Calculated properties

crystal; symmetry; case; functional; remark; result
Ba₂InGa₇; No. 115; neutral antisite barium on the gallium sublattice (site 2 of 5), 30-atom supercell; MS-PBEl; -; density of states within about 0.4 eV of the Fermi level 0.310 states/eV per atom
TiNb2Mo5; I4/mmm; Ta substituting for Ti, 1 in 4; DFT-r2SCAN; -; density of states within about 0.4 eV of the Fermi level 0.706 states/eV per atom
Rh4InSe8; I-4m2; Cl substituting for Se (4-fold site), 1 in 16; DFT-r2SCAN; -; density of states within about 0.4 eV of the Fermi level 0.450 states/eV per atom
Ti5Sn3; P63/mcm; -; SCAN+rVV10; -; density of states within about 0.4 eV of the Fermi level 0.849 states/eV per atom
titanium; No. 12; substitutional tantalum impurity (site 1 of 2), 1 out of 36; LDA (VWN); -; density of states within about 0.4 eV of the Fermi level 1.524 states/eV per atom
rock-salt gallium(II) telluride; -; sulfur replacing tellurium, 1 out of 27; DFT (LDA); doubtful; density of states within about 0.4 eV of the Fermi level 0.457 states/eV per atom
Fe₄PtPd; No. 216; -; AM05; -; "density of states within about 0.4 eV of the Fermi level 0.894 states/eV per atom; spin polarisation near the Fermi level -7.80 %; largest spin moment on one atom 2.275 μB"
ScFe₂CP; No. 63; titanium replacing scandium, 1 out of 6; DFT-HSE06; -; density of states within about 0.4 eV of the Fermi level 0.300 states/eV per atom